Calculated properties

1. HfAgZn14 (space group Amm2): r2SCAN g(EF) 0.24 per eV per atom
2. Mn5B2As (space group #140): r2SCAN g(EF) 0.61 per eV per atom
3. Ca3PdIn3Ge2 (space group #189): r2SCAN g(EF) 0.25 per eV per atom
4. VPd4Pt3 (space group #59): r2SCAN g(EF) 1.00 per eV per atom
5. Y6Te5Se (space group C2/m): r²SCAN+rVV10 g(EF) 0.29 per eV per atom
6. TiPtAuZn (space group #216): r2SCAN g(EF) 0.66 per eV per atom
7. Zr3Ir2PdZnAl2 (space group #38): r2SCAN g(EF) 0.41 per eV per atom
8. YFe11Si (space group #12): r2SCAN g(EF) 0.66 per eV per atom
9. Y5Sn3Ge (space group #193): r2SCAN g(EF) 0.49 per eV per atom
10. La2Si2I (space group Imma): r²SCAN+rVV10 g(EF) 0.27 per eV per atom
11. MgGe2 (space group #166): r2SCAN g(EF) 0.25 per eV per atom
12. Ni2Pt (space group #6): r2SCAN g(EF) 1.11 per eV per atom
13. ZrTi7Co5 (space group #44): r2SCAN g(EF) 1.04 per eV per atom
14. BaMg3Ag (space group #194): r2SCAN g(EF) 0.80 per eV per atom
15. La12Ni6Ag (space group #204): r2SCAN g(EF) 0.94 per eV per atom
16. NbPt3Zn2 (space group #123): r2SCAN g(EF) 0.35 per eV per atom
17. Ti11Ni4Ga9 (space group #65): r2SCAN g(EF) 0.47 per eV per atom
18. Sr2Pt5Ag5 (space group Pmmm): r2SCAN g(EF) 0.31 per eV per atom
19. Ti3GaC (space group Cmmm): r2SCAN g(EF) 0.53 per eV per atom
20. V2Co9Al (space group #123): r2SCAN g(EF) 0.86 per eV per atom
21. Y3Ru2Ga3 (space group #63): r2SCAN g(EF) 0.54 per eV per atom
22. CaAg2ZnIn (space group Imm2): r2SCAN g(EF) 0.39 per eV per atom
23. CsNp2F8 (space group #12): r²SCAN+U g(EF) 0.77 per eV per atom
24. TlAg2TcBr8 (space group P-1): r²SCAN+rVV10 g(EF) 0.10 per eV per atom
25. Mg6In12Ga (space group #148): r2SCAN g(EF) 0.42 per eV per atom
26. BaHg6 (space group Pnma): r2SCAN g(EF) 0.45 per eV per atom
27. FeIr2Ge4 (space group #12): r2SCAN g(EF) 0.31 per eV per atom
28. EuSiTeO6 (space group #149): r2SCAN g(EF) 0.39 per eV per atom
29. Y2CuAl7 (space group #99): r2SCAN g(EF) 0.34 per eV per atom
30. Ti2MoC3 (space group #62): r2SCAN g(EF) 0.28 per eV per atom
31. Au3ZnAl (space group Cmcm): r2SCAN g(EF) 0.23 per eV per atom
32. La2Mg4PtAu (space group #38): r2SCAN g(EF) 0.50 per eV per atom